Computed values

## clean Al(111) + 7.3 O/nm², recoil ejection of O from the surface, single recoil event of 10.56 eV, outermost O knocked outward at 0° to the surface normal, 3 O-Al bonds to the substrate, 0.83 nm² supercell at 0 K
r2SCAN molecular dynamics results
atomic-sphere magnetic moment of the O at t = 57.34 fs: 1.26 μ_B
atomic-sphere magnetic moment of the O at t = 72.28 fs: 1.29 μ_B
atomic-sphere magnetic moment of the O at t = 88.89 fs: 1.31 μ_B